Crystal; Case; Theory; Remark; log10 of the reactive sticking probability at 300 °C, assuming no blocking by the layer
N2H4* → 2 NH2* on CO-precovered Mo(110) (7.1 CO/nm²); in-plane cell area 1.12 nm²; harmonic transition-state theory on r²SCAN+rVV10//rev-vdW-DF2; "the same calculation in rev-vdW-DF2 missed its lab check on clean surfaces' barriers; any barrier to entering the layer is left out"; 0.0
elementary step CH3CH2OH* → CH3CH2O* + H* on CH2CHCHCH2-covered Ru(0001) with 2.0 preadsorbed CH2CHCHCH2 per nm²; in-plane cell area 1.02 nm²; harmonic transition-state theory on RPBE//rev-vdW-DF2; any barrier to entering the layer is left out; -10.1
reaction Rh(C2H4)2(Cp)* → Rh(cyclo[CCHCHCHCH])(C2H4)2* + H* on Rh(211) precovered with 1.7 (Cp) per nm²; in-plane cell area 1.78 nm²; harmonic transition-state theory on rev-vdW-DF2; "this method missed its lab check on clean surfaces' barriers; the layer rearranges into a higher form than its reference, and a lower one may exist; the search may have missed a lower arrangement of the layer; may be too fast, as any rise to the separated fragments isn't counted"; 0.0
dissociation of adsorbed CH3CH(CH3)OH into adsorbed CH3CH(CH3)O and H on Ir(111) at an EtCp precoverage of 1.9 nm⁻²; in-plane cell area 1.61 nm²; harmonic transition-state theory on optB88-vdW//rev-vdW-DF2; "the same calculation in rev-vdW-DF2 missed its lab check on clean surfaces' barriers; any barrier to entering the layer is left out; may be too fast, as any rise to the separated fragments isn't counted"; -0.9